DFT results

a 5-layer stack of WSe2 in AbA BcB CbC AcA CaC stacking, sites lettered from the bottom, anions in capitals; rev-vdW-DF2 (remark: not checked against measurements); spacing between the facing atomic planes of layers 1 and 2 (from the bottom) 3.185 Å; spacing between the facing atomic planes of layers 2 and 3 (from the bottom) 3.177 Å; spacing between the facing atomic planes of layers 3 and 4 (from the bottom) 3.187 Å; spacing between the facing atomic planes of layers 4 and 5 (from the bottom) 3.178 Å
a-Si₃N₄ with 4.3 NH₂/nm² and 4.3 NH/nm², reaction RuCpEt(CO)2 → Ru(C5H5)Et(CO)* + CO (RuCpEt(CO)2 = dicarbonyl(cyclopentadienyl)(ethyl)ruthenium) at a full inhibitor layer of acetic acid (bound by AcOH + NH2* → C2H3O2* + NH3; 4.3 per nm²), simulation cell cross-section 1.16 nm²; r²SCAN+rVV10 (remark: not checked against measurements; its edge-sharing tetrahedra may be unusually reactive; one patch of a glass that a learned potential made; the slab has a lower form); reaction energy (from the separated reactants to the adsorbed products) 2.22 eV; reaction energy (from the separated reactants to the separated products) 2.26 eV
the gas-phase dissociative electron attachment e⁻ + CuS → Cu + S⁻; ωB97M-V//ωB97X-D3(BJ) (remark: not checked against measurements); thermochemical threshold energy at 0 K 0.83 eV
nitrided SiO₂ film on the polar 4H-SiC surfaces, O atom (bonded to 3 Si at 1.75 to 1.83 Å; 4.5 Å from the defect's centre; 3.3 Å into the amorphous SiO2 from the interface at the Si face (0001) of 4H-SiC) at an O vacancy (charge +2; 5.4 Å into the amorphous SiO2 from the interface at the Si face (0001) of 4H-SiC) in a stack; HSE06 ΔSCF (remark: atoms' shifts narrowly missed their lab check; one small model of the interface; atoms move off their sites); core-level O 1s binding-energy shift (relative to the mean line inside the amorphous SiO2 without the defect) 2.79 eV